DFT results

According to r2SCAN + Landauer transport, the hcp Ru(0001) / about 10 Å of melt-quenched Ti2ON / hcp Ru(0001) junction (the lowest in energy of 3 small samples, listed from the bottom up, close-packed rows parallel) (remark: this method missed its lab check on sharp joins of pure metals; a learned potential made the glass; the film is partly ordered) has an ASR (area-specific resistance) of 6.24 fΩ m², an average probability of electron reflection of 91.3 % and a Landauer conductance per unit cross-sectional area of 0.1465 ×10¹⁵ S/m².

According to PBEsol + spin-orbit coupling + Landauer transport, the fcc Ir(111)/Ir(111) interface with 12.1 × 10¹⁴ B atoms/cm² between the two sides (layers listed bottom-up, with close-packed rows aligned and the two leads in twin orientation) (remark: the same calculation in r2SCAN missed its lab check on sharp joins of pure metals; an idealized interface) has an ASR (area-specific resistance) of 0.898 fΩ m², an average probability of electron reflection of 61.9 % and a Landauer conductance per unit cross-sectional area of 0.6894 ×10¹⁵ S/m².

According to PBEsol + Landauer transport, the B20 CoSi(001) / 4 atomic planes of hcp Ru(0001) / B20 CoSi(001) junction (bottom layer first, near-coincidence cell with 5, 15 and 5 surface unit cells, strain no more than 1.7%, twist angles between neighbouring crystals' close-packed directions θ1 = 3°, θ2 = 3°) (remark: the same calculation in r2SCAN missed its lab check on sharp joins of pure metals; an idealized interface; sensitive to the cell, as the crystal has few channels; its magnetic state is unsure) has an ASR (area-specific resistance) of 32.3 fΩ m², an average probability of electron reflection of 70.6 % and a Landauer conductance per unit cross-sectional area of 0.02186 ×10¹⁵ S/m².

At the r2SCAN + Landauer transport level, the hcp Os(0001) / fcc Rh(111) junction (listed from the bottom up, strained by up to 0.9%, close-packed rows parallel) (remark: this method missed its lab check; an idealized interface; it has moments that may be an artifact) shows an ASR (area-specific resistance) of 0.464 fΩ m², a mean probability of electron backscattering into the lower Os for incidence from that side of 33.0 %, a mean electron reflection probability for incidence from the upper Rh of 56.0 % and a Landauer conductance per unit cross-sectional area of 0.9593 ×10¹⁵ S/m².

At the PBEsol + Landauer transport level, the (-8 5 3 1)/(1 3 -4 -11) asymmetric grain boundary (80°) in hcp Ru (remark: the same calculation in r2SCAN missed its lab check) shows an ASR (area-specific resistance) of 0.633 fΩ m², a mean reflection coefficient for electrons arriving from the (-8 5 3 1) grain of 46.0 %, a mean reflection coefficient for electrons arriving from the (1 3 -4 -11) grain of 54.8 % and a Landauer conductance per unit cross-sectional area of 0.7961 ×10¹⁵ S/m².

At the LAK + Landauer transport level, the bcc W(110) / fcc Ir(111) junction (listed from the bottom up, matched at 14:15 surface cells, strained by up to 1.4%, each crystal's close-packed rows turned from the last one's by 11°) (remark: the same calculation in r2SCAN missed its lab check; an idealized interface) shows an ASR (area-specific resistance) of 1.60 fΩ m², a mean probability of electron backscattering into the lower W for incidence from that side of 45.8 %, a mean electron reflection probability for incidence from the upper Ir of 78.9 % and a Landauer conductance per unit cross-sectional area of 0.3892 ×10¹⁵ S/m².

According to PBEsol + Landauer transport, the asymmetric 41.0° grain boundary (1 -11 7)/(3 -3 1) (Σ57) in fcc Cu (remark: the same calculation in r2SCAN missed its lab check; a lower structure may exist) has an ASR (area-specific resistance) of 0.191 fΩ m², a mean reflection coefficient for electrons arriving from the (1 -11 7) grain of 18.7 %, a mean reflection coefficient for electrons arriving from the (3 -3 1) grain of 17.6 % and a Landauer conductance per unit cross-sectional area of 0.9488 ×10¹⁵ S/m².

According to PBEsol + spin-orbit coupling + Landauer transport, 2 atomic planes of hcp Ru(0001) sandwiched between two fcc Ir(111) electrodes (stacked bottom to top, max. strain 0.4%, parallel close-packed directions, aligned electrodes) (remark: the same calculation in r2SCAN missed its lab check on sharp joins of pure metals; an idealized interface) has an ASR (area-specific resistance) of 0.348 fΩ m², an average probability of electron reflection of 38.8 % and a Landauer conductance per unit cross-sectional area of 1.116 ×10¹⁵ S/m².

At the PBEsol + Landauer transport level, the (112) symmetric tilt boundary with tilt axis [1-10] in C11b MoSi2 (remark: the same calculation in r2SCAN missed its lab check on pure metals' clean boundaries; sensitive to the cell, as the crystal has few channels) shows an ASR (area-specific resistance) of 13.6 fΩ m², an average probability of electron reflection of 66.3 % and a Landauer conductance per unit cross-sectional area of 0.04873 ×10¹⁵ S/m².

According to r2SCAN + Landauer transport, the bcc Mo(110) / about 7 Å of melt-quenched MoO2 / fcc Rh(111) junction (mean of 3 small samples, listed from the bottom up, matched at 14:15 surface cells, strained by up to 1.7%, each crystal's close-packed rows turned from the last one's by 11°) (remark: this method missed its lab check on sharp joins of pure metals; a learned potential made the glass) has an ASR (area-specific resistance) of 10.7 fΩ m².

At the LDA + Landauer transport level, fcc Cu(111) / ≈10 Å melt-quenched a-Ti2ON / fcc Cu(111) (selected as lowest-energy of 3 small samples, stacking from the bottom, close-packed rows parallel, aligned leads) (remark: the same calculation in r2SCAN missed its lab check on sharp joins of pure metals; a learned potential made the glass; its magnetic state is unsure) shows an ASR (area-specific resistance) of 3.38 fΩ m², an average probability of electron reflection of 79.0 % and a Landauer conductance per unit cross-sectional area of 0.2336 ×10¹⁵ S/m².

At the PBEsol + Landauer transport level, the O-decorated interface (15.6 O/nm²) between two B20 CoSi(001) crystals (stacking from bottom to top, close-packed rows parallel) (remark: the same calculation in r2SCAN missed its lab check on sharp joins of pure metals; an idealized interface; sensitive to the cell, as the crystal has few channels; may not be converged; its magnetic state is unsure; a lower structure may exist) shows an ASR (area-specific resistance) of 108 fΩ m², an average probability of electron reflection of 89.0 % and a Landauer conductance per unit cross-sectional area of 0.008222 ×10¹⁵ S/m².

According to LAK + Landauer transport, the rock-salt TiN(001) / bcc Mo(110) junction (layers listed bottom to top, 5:7 commensurate supercell, up to 2.6% strain, close-packed directions misaligned by 9° between successive crystals) (remark: the same calculation in r2SCAN missed its lab check on sharp joins of pure metals; an idealized interface) has an ASR (area-specific resistance) of 1.06 fΩ m², an average reflection probability for electrons incident from the lower TiN of 54.0 %, a mean electron reflection probability for incidence from the upper Mo of 55.8 % and a Landauer conductance per unit cross-sectional area of 0.5182 ×10¹⁵ S/m².

At the r2SCAN + Landauer transport level, the asymmetric 48.9° grain boundary (1 -4 0)/(-10 -2 7) (Σ51) in L12 Al3Li (remark: this method missed its lab check on pure metals' clean boundaries; a form of nearly equal energy has another resistance) shows an ASR (area-specific resistance) of 0.904 fΩ m², a mean reflection coefficient for electrons arriving from the (1 -4 0) grain of 45.3 %, a mean reflection coefficient for electrons arriving from the (-10 -2 7) grain of 45.6 % and a Landauer conductance per unit cross-sectional area of 0.5028 ×10¹⁵ S/m².

According to LAK + Landauer transport, the Σ3(441)/(225)[1-10] asymmetric tilt GB in bcc Mo (remark: the same calculation in r2SCAN missed its lab check) has an ASR (area-specific resistance) of 0.932 fΩ m², a mean reflection coefficient for electrons arriving from the (441) grain of 50.9 %, a mean reflection coefficient for electrons arriving from the (225) grain of 52.5 % and a Landauer conductance per unit cross-sectional area of 0.5546 ×10¹⁵ S/m².

At the PBEsol + Landauer transport level, the fcc Ag Σ9[1-10](221) STGB (remark: the same calculation in r2SCAN missed its lab check) shows an ASR (area-specific resistance) of 0.265 fΩ m², an average probability of electron reflection of 18.9 % and a Landauer conductance per unit cross-sectional area of 0.7123 ×10¹⁵ S/m².

According to r2SCAN + Landauer transport, the Σ5 (210)[001] symmetric tilt grain boundary in CsCl-type RuAl (remark: this method missed its lab check on pure metals' clean boundaries; may not be converged) has an ASR (area-specific resistance) of 1.81 fΩ m², an average probability of electron reflection of 70.7 % and a Landauer conductance per unit cross-sectional area of 0.3914 ×10¹⁵ S/m².

According to PBEsol + Landauer transport, the asymmetric 35.4° grain boundary (1 -4 1)/(-11 -4 5) (Σ27) in CsCl-type NiAl (remark: the same calculation in r2SCAN missed its lab check on pure metals' clean boundaries) has an ASR (area-specific resistance) of 0.668 fΩ m², a mean reflection coefficient for electrons arriving from the (1 -4 1) grain of 39.8 %, a mean reflection coefficient for electrons arriving from the (-11 -4 5) grain of 41.3 % and a Landauer conductance per unit cross-sectional area of 0.6064 ×10¹⁵ S/m².

At the r2SCAN + Landauer transport level, the hcp Ru(0001) / 7.1 Cl atoms per nm² / fcc Rh(111) junction (layers bottom-up, max. strain 0.3%, close-packed directions parallel) (remark: this method missed its lab check on sharp joins of pure metals; an idealized interface; it has moments that may be an artifact) shows an ASR (area-specific resistance) of 1.15 fΩ m², a mean probability of electron backscattering into the lower Ru for incidence from that side of 65.1 %, a mean electron reflection probability for incidence from the upper Rh of 72.5 % and a Landauer conductance per unit cross-sectional area of 0.5977 ×10¹⁵ S/m².

At the PBEsol + Landauer transport level, the fcc Rh(001)/Rh(001) interface with 6.9 × 10¹⁴ O atoms/cm² between the two sides (stacking from bottom to top, close-packed rows parallel) (remark: the same calculation in r2SCAN missed its lab check on sharp joins of pure metals; an idealized interface; a lower structure may exist) shows an ASR (area-specific resistance) of 0.309 fΩ m², an average probability of electron reflection of 42.1 % and a Landauer conductance per unit cross-sectional area of 1.362 ×10¹⁵ S/m².

According to r2SCAN + Landauer transport, the bcc W(110) / 7 atomic planes of N-terminated rock-salt TiN(111) / fcc Cu(111) junction (bottom layer first, near-coincidence cell with 10, 9 and 12 surface unit cells, strain no more than 2.2%, twist angles between neighbouring crystals' close-packed directions θ1 = 0°, θ2 = 29°) (remark: this method missed its lab check on sharp joins of pure metals; an idealized interface) has an ASR (area-specific resistance) of 11.1 fΩ m², a mean probability of electron backscattering into the lower W for incidence from that side of 90.2 %, a mean electron reflection probability for incidence from the upper Cu of 92.6 % and a Landauer conductance per unit cross-sectional area of 0.08229 ×10¹⁵ S/m².

According to r2SCAN + Landauer transport, the hcp Ru(0001) / Si-terminated fluorite CoSi2(111) junction (listed from the bottom up, matched at 16:9 surface cells, strained by up to 2.1%, close-packed rows parallel) (remark: this method missed its lab check on sharp joins of pure metals; an idealized interface) has an ASR (area-specific resistance) of 1.51 fΩ m², a mean probability of electron backscattering into the lower Ru for incidence from that side of 75.1 %, a ⟨R⟩ from the top CoSi2 side of 50.5 % and a Landauer conductance per unit cross-sectional area of 0.4152 ×10¹⁵ S/m².

At the PBEsol + Landauer transport level, the rock-salt ZrN(001) / bcc Mo(110) junction (layers listed bottom to top, 4:6 commensurate supercell, up to 1.5% strain, close-packed directions misaligned by 11° between successive crystals) (remark: the same calculation in r2SCAN missed its lab check on sharp joins of pure metals; an idealized interface) shows an ASR (area-specific resistance) of 1.71 fΩ m², an average reflection probability for electrons incident from the lower ZrN of 63.5 %, a mean electron reflection probability for incidence from the upper Mo of 68.2 % and a Landauer conductance per unit cross-sectional area of 0.3846 ×10¹⁵ S/m².

At the PBEsol + Landauer transport level, the Σ3 (11-1)/(-1-15)[1-10] asymmetric tilt grain boundary in rock-salt TiC (remark: the same calculation in r2SCAN missed its lab check on pure metals' clean boundaries) shows an ASR (area-specific resistance) of 26.4 fΩ m², a mean reflection coefficient for electrons arriving from the (11-1) grain of 89.7 %, a mean reflection coefficient for electrons arriving from the (-1-15) grain of 89.1 % and a Landauer conductance per unit cross-sectional area of 0.03393 ×10¹⁵ S/m².